First-principles data

r2SCAN on HSE06 geometries run on wurtzite AlN, yttrium dopant on an aluminum site paired with a nitrogen vacancy defect, charge -1, spin 1, about Cs symmetry, nucleus: Y with 4 N at 2.20 to 2.89 Å, part of the defect and with the most spin (remark: hardly checked against measurements for such a metal; the ground state is unsure; the orbital term is left out, and may be large; the isotropic part lacks core polarization) finished: isotropic hyperfine constant a of yttrium-89 = -15.7 MHz, ⁸⁹Y uniaxial hyperfine constant (A∥ − a_iso)/2 = -3.43 MHz
HSE06 on r2SCAN+rVV10 geometries run on polar o-ZrO2 co-doped on the cation sublattice with Si (3.12%) and Ti (3.12%), zero external stress, single Zr30SiTiO64 SQS cell, concerted ferroelectric switching via tetragonal geometry (remark: not checked against measurements; the polar phase is strongly distorted) finished: polarisation switching barrier = 20.2 meV per formula unit
PBEsol at r2SCAN's lattice run on bixbyite Y2O3, silicon dopant on an yttrium site paired with an oxygen vacancy defect, charge +1, C1 symmetry, local vibrational mode: the 3rd highest of 3, mainly a stretch of O-Si (remark: its lab check passed, but had no case like this; may lie within the host's longitudinal optical band) finished: ω_harm = 627 1/cm
optB88-vdW//rev-vdW-DF2 run on reaction Cu(acac)* → Cu(CH3C(O)CHC(CH2)O)* + H* on Al/Cu-terminated θ-CuAl2(101), acac: acetylacetonate (remark: the same calculation in rev-vdW-DF2 missed its lab check) finished: transition-state energy relative to the adsorbed reactant = 1.16 eV
RPBE//r2SCAN+rVV10 run on diamond(111):H at one monolayer, one H bonded to each outermost C atom, etch step (*C)2CH2 → the surface without it + CH2(g) (CH2 leaving; once the site has reacted with 1 H2), in-plane cell area of 0.88 nm² (remark: not checked against measurements; the path was followed in a higher electronic state) finished: energy change to the adsorbed products prior to desorption = 3.22 eV
r2SCAN on r2SCAN+rVV10 geometries run on amorphous InGaZnO4 with 6.9 OH per nm², surface In atom (bonded to 5 O; 3.8 Å below the adsorbate-free surface's top heavy atom) beside the adsorbed product of the step O-H* + O-AlCl2* → (O)2AlCl* + HCl (earlier: AlCl3 monomer binds at O-H and loses Cl as HCl), coverage 0.86 per nm² (remark: one small patch, and a learned potential made the glass; the surface is metastable, as it has a lower form; the product may have lower forms) finished: Bader atomic charge q(In) in the electronic ground state = 1.90 e, final-state Bader charge of In, including the core-hole charge = 2.30 e
r2SCAN ΔSCF on r2SCAN+rVV10 geometries run on aminated monoclinic HfO2(001), with 3.8 bridging NH2 and 3.8 bridging OH per nm², O atom (bonded to Ru; one of 3 alike) of intact adsorbed RuO4, coverage 0.95 per nm² (remark: its lab check passed, but had no case like this; the surface is metastable, as it has a lower form; less sure, as electrons probably drifted into a level that the hole pulls down) finished: O 1s core-level binding energy (CLBE, from the surface's pre-adsorption vacuum level, aligned to one measured peak) = 536.48 eV, O 1s core-level shift with respect to the substrate line = 1.77 eV, O 1s XPS shift due to final-state effects, measured from the substrate's own peak = -1.33 eV
DFT-r2SCAN run on HfN (Fm-3m), potassium dopant on a hafnium site finished: partial charge on potassium from Bader analysis = 0.59 e, μ(K) = 0 μB, trace of the relaxation volume tensor = 6.7 Å³, nearest K–N separation = 2.42 Å
transition-state theory with Eckart tunneling on CCSD(T)//ωB97X-D3(BJ) run on the gas-phase protolysis NbF5 + PH3 → Nb(PH2)F4 + HF (remark: the same calculation in ωB97M-V missed its lab check on rates; its basis overbinds saddles with such heavy atoms, so the barrier is probably too low) finished: log10 of the bimolecular rate constant in cm³/(molecule·s) at 100 °C (high-pressure limit) = -30.5, log10 of the bimolecular rate constant in cm³/(molecule·s) at 200 °C (high-pressure limit) = -26.9, log10 of the bimolecular rate constant in cm³/(molecule·s) at 300 °C (high-pressure limit) = -24.4, log10 of the bimolecular rate constant in cm³/(molecule·s) at 400 °C (high-pressure limit) = -22.7
optB88-vdW//rev-vdW-DF2 run on atomic I adsorbed on Ni-terminated δ-Ni2Si(100) (axes b < a < c) precovered with 22.9 Ni per nm², A = 1.05 nm² (remark: the same calculation in rev-vdW-DF2 missed its lab check on clean surfaces) finished: binding energy to the surface (negative if bound) = -3.24 eV, ΔΔE_ads vs. clean surface (positive = weaker binding) = -0.18 eV
optB88-vdW//rev-vdW-DF2 run on reaction Ru(C2H5)Cp(CO)2* → RuCp(CO)2* + C2H5* on Ru(10-15) precovered with 8.9 CO per nm², A = 1.69 nm² (remark: the same calculation in rev-vdW-DF2 missed its lab check on clean surfaces' barriers; the barrier may be far too high, as the path may not begin at the reactant's lowest pose) finished: transition-state energy relative to the adsorbed reactant = 0.87 eV
HSE06 ΔSCF on r2SCAN+rVV10 geometries run on β-Si3N4 (0001) facet functionalized with NH2 at 6.0/nm² and NH at 6.0/nm², Zr atom (in a molecule with no bond to the surface; bonded to 4 N) of intact adsorbed Zr(NEtMe)4, coverage 0.67 × 10¹⁴ cm⁻² (remark: not checked against measurements; less sure for a transition metal in a compound) finished: core-level Zr 3d5/2 binding-energy shift (relative to Zr bonded to 4 N in gaseous Zr(NEtMe)4) = -0.54 eV
r2SCAN+rVV10 on r2SCAN geometries run on clean Al(100) surface after addition of 25.1 F/nm², recoil ejection of F from the surface, outermost surface F, 2-fold coordinated to Al, kicked straight out along the normal, lateral cell area 1.27 nm², 0 K (remark: the same calculation in r2SCAN missed its lab check on differences between elements' cohesive energies) finished: energy to remove a neutral F atom to infinity without relaxation = 7.98 eV
LDA on r2SCAN+rVV10 geometries run on short-circuited Ir/PbZr0.5Ti0.5O3/Ir heterostructure (tetragonal P4mm film, all layers (001)-oriented), 16 cation planes thick, ending in (Zr,Ti)O2 below and PbO above, ordered alloy, fcc Ir strained to fit the film, abrupt single-domain model, at the top electrode (remark: the same calculation in r2SCAN+rVV10 missed its lab check; a band edge is near the Fermi level in r2SCAN+rVV10, so carriers may spill into the film; includes any change in the interface's bonding) finished: n-type SBH difference between polarization states (away from minus toward the electrode) = 0.10 eV
DFT-HSE06 run on rutile SnO2 (P42/mnm), Zn on Sn's site, charge +1, spin 3/2, about Cs symmetry, nucleus: O with 2 Sn at 2.15 to 2.16 Å and 1 Zn at 2.36 Å, with the most spin, mean of 2 alike (remark: a lower, rearranged state exists) finished: ¹⁷O A-tensor eigenvalue of smallest magnitude = 28.2 MHz, oxygen-17 hyperfine interaction tensor eigenvalue with the middle absolute value = 28.7 MHz, ¹⁷O principal hyperfine coupling constant (largest in magnitude) = -106 MHz, core-polarization contribution to the ¹⁷O isotropic hyperfine coupling constant = 38.7 MHz
binary-encounter-Bethe (BEB) theory on G0W0 levels//ωB97X-D3(BJ) run on gaseous Hf(CF3)(NMe2)3, name: tris(dimethylamido)(trifluoromethyl)hafnium (remark: not checked against measurements) finished: peak electron-impact total ionization cross section (TICS) = 35.0 Å², peak position of the electron-impact ionization cross section = 80 eV